Calculated properties

Formula  Space group  Case  Method  Surface energy [J m-2]
Dy2IrAg  Fm-3m  (110) surface  r2SCAN meta-GGA  1.16
NaNbSiO5  P21/c  (10-1) surface  r2SCAN+rVV10  1.23